Simulation summary

[PET-MAD-S 1.6 (machine-learned potential)] La4InGa3 (space group R-3m): bulk modulus = 48 GPa
[SevenNet-0 (machine-learned potential)] rhombohedral V2IrC (space group #160): bulk modulus = 299 GPa